Computed values

Formula, System, Functional, Remark, min. Al-Ni bond distance [angstrom], Longest Al-Ni bond distance [angstrom], d_min(Al–Al) [angstrom], Upper end of the Al–Al bond-length range [angstrom], r(Al_surf–Cl_ads) [angstrom], r(Al_surf–W_ads) [angstrom]
bare NiAl(110) surface, "surface Al atom (bonded to 6 Ni and 3 Al, and to Cl and W of the adsorbate; 0.1 Å above the adsorbate-free surface's top heavy atom) beside intact adsorbed WCl6, coverage 1.08 per nm²", r2SCAN+rVV10, "partly dissociated, with a bond stretched by over 18%; may be in another magnetic state; at best metastable, as a reacted form is lower", 2.46, 2.57, 2.88, 2.95, 2.34, 3.05